Simulation summary

Crystal, Symmetry, Functional, Remark, Energy of mixing from AgNCO and CuNCO in the Cmcm structure [meV/atom]
AgCuN2C2O2, P-1, vdW-DF, doubtful: the cell and its end members may not have kept one structure, -9.739